Compound  Space group  System  Theory  Remark  Result
reaction chain-C6* → 2 CCC* on Al-terminated θ-CuAl2(001)  -  chain-C6: a chain of bare carbon atoms  optB88-vdW//rev-vdW-DF2  the same calculation in rev-vdW-DF2 missed its lab check; a much lower path may exist  activation barrier from the adsorbed reactant 1.58 eV
cubic Al  Fm-3m, No. 225  aluminum vacancy at a coherent twin boundary with (111) as the twin plane  r²SCAN (VASP)  -  relaxation volume (far from the fault) -3.6 Å³